Calculated properties

compound & symmetry & theory & calculated band gap [eV] \\
\hline
ZrTiPb & I4/mmm & r²SCAN & 0.00 \\
CaBeF4 (calcium tetrafluoroberyllate) & I4_1/amd & PBE0 & 11.05 \\
K2MoBr4 & P4/mmm & r2SCAN+U & 3.76 \\
BaBiF6 & R-3 & r2SCAN+rVV10 & 0.47 \\